Calculated properties

HfRhGe in Pnma, orthorhombic, r2SCAN structure, axes b < a < c by HSE06 -> specific Sharvin conductance, (001) plane 0.474 ×10¹⁵ S/m², specific Sharvin conductance, (100) plane 0.373 ×10¹⁵ S/m², specific Sharvin conductance, (010) plane 0.461 ×10¹⁵ S/m², specific Sharvin conductance, (110) plane 0.443 ×10¹⁵ S/m², specific Sharvin conductance, (101) plane 0.437 ×10¹⁵ S/m², specific Sharvin conductance, (011) plane 0.479 ×10¹⁵ S/m²
V3PN in Cmcm, orthorhombic by PBEsol (remark: not checked against measurements) -> specific Sharvin conductance, (001) plane 0.790 ×10¹⁵ S/m², specific Sharvin conductance, (100) plane 0.771 ×10¹⁵ S/m², specific Sharvin conductance, (010) plane 0.548 ×10¹⁵ S/m², specific Sharvin conductance, (110) plane 0.752 ×10¹⁵ S/m², specific Sharvin conductance, (101) plane 0.798 ×10¹⁵ S/m², specific Sharvin conductance, (011) plane 0.722 ×10¹⁵ S/m²
PdBe12 in I4/mmm, r2SCAN structure by r2SCAN + SOC -> specific Sharvin conductance, (001) plane 0.414 ×10¹⁵ S/m², specific Sharvin conductance, (100) plane 0.318 ×10¹⁵ S/m², specific Sharvin conductance, (110) plane 0.300 ×10¹⁵ S/m², specific Sharvin conductance, (101) plane 0.402 ×10¹⁵ S/m², specific Sharvin conductance, (111) plane 0.392 ×10¹⁵ S/m²
PtGa in P213, r2SCAN structure by PBEsol -> specific Sharvin conductance, (001) plane 0.287 ×10¹⁵ S/m², specific Sharvin conductance, (110) plane 0.285 ×10¹⁵ S/m², specific Sharvin conductance, (111) plane 0.291 ×10¹⁵ S/m²
NbVP in Pnma, orthorhombic, r2SCAN structure, axes b < a < c by HSE06 -> specific Sharvin conductance, (111) plane 0.627 ×10¹⁵ S/m²
Ca4Ni4Ge3 in Cmcm, r2SCAN structure, axes a < b < c by r2SCAN -> specific Sharvin conductance, (001) plane 0.303 ×10¹⁵ S/m², specific Sharvin conductance, (100) plane 0.508 ×10¹⁵ S/m², specific Sharvin conductance, (010) plane 0.0863 ×10¹⁵ S/m², specific Sharvin conductance, (110) plane 0.475 ×10¹⁵ S/m², specific Sharvin conductance, (101) plane 0.510 ×10¹⁵ S/m², specific Sharvin conductance, (011) plane 0.170 ×10¹⁵ S/m²
Nb5N6 in P6_3/mcm, hexagonal, r2SCAN structure by r2SCAN + SOC -> specific Sharvin conductance, (0001) plane 0.445 ×10¹⁵ S/m², specific Sharvin conductance, (10-10) plane 0.358 ×10¹⁵ S/m², specific Sharvin conductance, (11-20) plane 0.358 ×10¹⁵ S/m², specific Sharvin conductance, (10-11) plane 0.393 ×10¹⁵ S/m²
LaAuAl in Pnma, orthorhombic, r2SCAN structure, axes b < c < a by HSE06 -> specific Sharvin conductance, (111) plane 0.417 ×10¹⁵ S/m²
Pd2In in Pnma, r2SCAN structure, axes b < a < c by LAK -> specific Sharvin conductance, (111) plane 0.605 ×10¹⁵ S/m²
LaTe3 in Cmcm, r2SCAN structure, axes a < c < b by r2SCAN (remark: without dispersion, so weakly bound layers or chains may lie too far apart) -> specific Sharvin conductance, (111) plane 0.384 ×10¹⁵ S/m²
Au2Be in I4/mmm, tetragonal, r2SCAN structure by PBEsol -> specific Sharvin conductance, (001) plane 0.850 ×10¹⁵ S/m², specific Sharvin conductance, (100) plane 0.869 ×10¹⁵ S/m², specific Sharvin conductance, (110) plane 0.845 ×10¹⁵ S/m², specific Sharvin conductance, (101) plane 0.859 ×10¹⁵ S/m², specific Sharvin conductance, (111) plane 0.862 ×10¹⁵ S/m²
LiIrB in Fddd, r2SCAN structure, axes a < b < c by r2SCAN -> specific Sharvin conductance, (001) plane 0.0927 ×10¹⁵ S/m², specific Sharvin conductance, (100) plane 0.124 ×10¹⁵ S/m², specific Sharvin conductance, (010) plane 0.156 ×10¹⁵ S/m², specific Sharvin conductance, (110) plane 0.142 ×10¹⁵ S/m², specific Sharvin conductance, (101) plane 0.129 ×10¹⁵ S/m², specific Sharvin conductance, (011) plane 0.141 ×10¹⁵ S/m²
La2Zn5Sn in Cmcm, r2SCAN structure, axes a < c < b by PBEsol -> specific Sharvin conductance, (111) plane 0.321 ×10¹⁵ S/m²
Pd2B in Pnnm by r2SCAN + SOC (remark: not checked against measurements) -> specific Sharvin conductance, (111) plane 0.555 ×10¹⁵ S/m², average Sharvin conductance per unit area over all plane orientations 0.624 ×10¹⁵ S/m²
MgNi6Si6 in P6/mmm, hexagonal, r2SCAN structure by r2SCAN -> specific Sharvin conductance, (0001) plane 0.704 ×10¹⁵ S/m², specific Sharvin conductance, (10-10) plane 0.360 ×10¹⁵ S/m², specific Sharvin conductance, (11-20) plane 0.365 ×10¹⁵ S/m², specific Sharvin conductance, (10-11) plane 0.491 ×10¹⁵ S/m²
SrZnSb2 in Pnma, orthorhombic, r2SCAN structure, axes b < c < a by LAK (remark: without dispersion, so weakly bound layers or chains may lie too far apart; its Fermi surface is small, so slight doping could change this greatly) -> specific Sharvin conductance, (111) plane 0.0208 ×10¹⁵ S/m²
Y2Ir3Ge5 in Ibam, orthorhombic, r2SCAN structure, axes c < a < b by PBEsol -> specific Sharvin conductance, (001) plane 0.255 ×10¹⁵ S/m², specific Sharvin conductance, (100) plane 0.232 ×10¹⁵ S/m², specific Sharvin conductance, (010) plane 0.253 ×10¹⁵ S/m², specific Sharvin conductance, (110) plane 0.256 ×10¹⁵ S/m², specific Sharvin conductance, (101) plane 0.251 ×10¹⁵ S/m², specific Sharvin conductance, (011) plane 0.258 ×10¹⁵ S/m²
LiCaGe2 in Pnma, orthorhombic, r2SCAN structure, axes b < a < c by PBEsol -> specific Sharvin conductance, (001) plane 0.196 ×10¹⁵ S/m², specific Sharvin conductance, (100) plane 0.218 ×10¹⁵ S/m², specific Sharvin conductance, (010) plane 0.333 ×10¹⁵ S/m², specific Sharvin conductance, (110) plane 0.334 ×10¹⁵ S/m², specific Sharvin conductance, (101) plane 0.209 ×10¹⁵ S/m², specific Sharvin conductance, (011) plane 0.325 ×10¹⁵ S/m²
Sc3GaC in Pm-3m, cubic, r2SCAN structure by r2SCAN (remark: its Fermi surface is small, so slight doping could change this greatly) -> specific Sharvin conductance, (001) plane 0.0317 ×10¹⁵ S/m², specific Sharvin conductance, (110) plane 0.0287 ×10¹⁵ S/m², specific Sharvin conductance, (111) plane 0.0293 ×10¹⁵ S/m²
IrCuAl2 in Cmme, r2SCAN structure, axes a < c < b by PBEsol -> specific Sharvin conductance, (111) plane 0.114 ×10¹⁵ S/m²
rock-salt LuS in Fm-3m, r2SCAN structure by r2SCAN -> specific Sharvin conductance, (001) plane 0.741 ×10¹⁵ S/m², specific Sharvin conductance, (110) plane 0.816 ×10¹⁵ S/m², specific Sharvin conductance, (111) plane 0.843 ×10¹⁵ S/m²
Pt3Bi2Se2 in I213, r2SCAN structure by r2SCAN -> specific Sharvin conductance, (001) plane 0.233 ×10¹⁵ S/m², specific Sharvin conductance, (110) plane 0.228 ×10¹⁵ S/m², specific Sharvin conductance, (111) plane 0.230 ×10¹⁵ S/m²
RuSb in Pnma, orthorhombic by HSE06 (remark: not checked against measurements; this method has a lower state, which isn't used) -> specific Sharvin conductance, (111) plane 0.616 ×10¹⁵ S/m², average Sharvin conductance per unit area over all plane orientations 0.564 ×10¹⁵ S/m²
BaNi2P4 in Immm, orthorhombic, r2SCAN structure, axes a < b < c by r2SCAN -> specific Sharvin conductance, (001) plane 0.262 ×10¹⁵ S/m², specific Sharvin conductance, (100) plane 0.272 ×10¹⁵ S/m², specific Sharvin conductance, (010) plane 0.376 ×10¹⁵ S/m², specific Sharvin conductance, (110) plane 0.331 ×10¹⁵ S/m², specific Sharvin conductance, (101) plane 0.297 ×10¹⁵ S/m², specific Sharvin conductance, (011) plane 0.369 ×10¹⁵ S/m²
B2 ScCu in Pm-3m by LAK (remark: not checked against measurements) -> specific Sharvin conductance, (001) plane 0.760 ×10¹⁵ S/m², specific Sharvin conductance, (110) plane 0.854 ×10¹⁵ S/m², specific Sharvin conductance, (111) plane 0.893 ×10¹⁵ S/m², average Sharvin conductance per unit area over all plane orientations 0.846 ×10¹⁵ S/m²
BaPtSi3 in I4mm, r2SCAN structure by HSE06 -> specific Sharvin conductance, (001) plane 0.339 ×10¹⁵ S/m², specific Sharvin conductance, (100) plane 0.486 ×10¹⁵ S/m², specific Sharvin conductance, (110) plane 0.485 ×10¹⁵ S/m², specific Sharvin conductance, (101) plane 0.473 ×10¹⁵ S/m², specific Sharvin conductance, (111) plane 0.476 ×10¹⁵ S/m²
ZrNi4P2 in P4_2/mnm, tetragonal, r2SCAN structure by HSE06 -> specific Sharvin conductance, (001) plane 0.625 ×10¹⁵ S/m², specific Sharvin conductance, (100) plane 0.612 ×10¹⁵ S/m², specific Sharvin conductance, (110) plane 0.649 ×10¹⁵ S/m², specific Sharvin conductance, (101) plane 0.634 ×10¹⁵ S/m², specific Sharvin conductance, (111) plane 0.639 ×10¹⁵ S/m²
RbAg5Se3 in P4/nbm, tetragonal, r2SCAN structure by r2SCAN + SOC (remark: its Fermi surface is small, so slight doping could change this greatly) -> specific Sharvin conductance, (001) plane 0.0102 ×10¹⁵ S/m², specific Sharvin conductance, (100) plane 0.0166 ×10¹⁵ S/m², specific Sharvin conductance, (110) plane 0.0162 ×10¹⁵ S/m², specific Sharvin conductance, (101) plane 0.0155 ×10¹⁵ S/m², specific Sharvin conductance, (111) plane 0.0156 ×10¹⁵ S/m²
Pt9Cu3B5 in P-62m, r2SCAN structure by r2SCAN + SOC -> specific Sharvin conductance, (0001) plane 0.487 ×10¹⁵ S/m², specific Sharvin conductance, (10-10) plane 0.153 ×10¹⁵ S/m², specific Sharvin conductance, (11-20) plane 0.149 ×10¹⁵ S/m², specific Sharvin conductance, (10-11) plane 0.458 ×10¹⁵ S/m²
Heusler YPd2Pb in Fm-3m, cubic, r2SCAN structure by r2SCAN + SOC (remark: the lattice has imaginary phonons at 295 K in one or more functionals) -> specific Sharvin conductance, (001) plane 0.507 ×10¹⁵ S/m², specific Sharvin conductance, (110) plane 0.510 ×10¹⁵ S/m², specific Sharvin conductance, (111) plane 0.519 ×10¹⁵ S/m²
LuSn2 in Cmcm, r2SCAN structure, axes c < a < b by PBEsol -> specific Sharvin conductance, (001) plane 0.596 ×10¹⁵ S/m², specific Sharvin conductance, (100) plane 0.501 ×10¹⁵ S/m², specific Sharvin conductance, (010) plane 0.421 ×10¹⁵ S/m², specific Sharvin conductance, (110) plane 0.495 ×10¹⁵ S/m², specific Sharvin conductance, (101) plane 0.536 ×10¹⁵ S/m², specific Sharvin conductance, (011) plane 0.594 ×10¹⁵ S/m²
SrZn2 in Imma, r2SCAN structure, axes a < c < b by PBEsol -> specific Sharvin conductance, (001) plane 0.401 ×10¹⁵ S/m², specific Sharvin conductance, (100) plane 0.394 ×10¹⁵ S/m², specific Sharvin conductance, (010) plane 0.388 ×10¹⁵ S/m², specific Sharvin conductance, (110) plane 0.392 ×10¹⁵ S/m², specific Sharvin conductance, (101) plane 0.392 ×10¹⁵ S/m², specific Sharvin conductance, (011) plane 0.388 ×10¹⁵ S/m²